cubic TiSrO3 by PET-OMat-S+D3(BJ) (machine-learned potential) -> lowest ω_opt(Γ) (< 0 if imaginary) -79.45 cm⁻¹